First-principles data

Crystal  Symmetry  System  Theory  Unrelaxed defect formation energy [eV]  Variation of the total magnetic moment [Bohr magnetons]
Zn2CuCa2P3  P63/mmc  neutral phosphorus vacancy defect (Vac_P), Wyckoff position 4f (1/3, 2/3, 0.07), P-rich conditions  DFT-r2SCAN  3.64  1